Simulation summary

With SCAN+rVV10, we obtain for Fr2CsBiH2F4 in I4/mmm a me* of 1.13 m_0.
Calculations on TaW3Rh2 in Cmmm, orthorhombic with LDA yield a DOS within ~0.2 eV of EF of 0.571 states/eV per atom.